Computed values

Crystal & Space group & Method & Volume [Å³/atom] \\
\hline
rhombohedral Pt$_{3}$Ba & R-3m & r2SCAN & 20.3 \\